{"compound": "CdSmCsTe3", "space_group": "Cmcm, #63", "method": "DFT-HSE06", "remark": "4f levels left out", "calculated minimum direct band gap [eV]": 2.27}